DFT results

Within PBEsol, cubic N1 Sc4 Se3 (space group Pm$\bar{3}$m) (remark: doubtful: the cell and its end members may not have kept one structure) is found to have a mixing energy relative to ScSe and ScN in the Fm$\bar{3}$m structure of 335.2 meV atom⁻¹.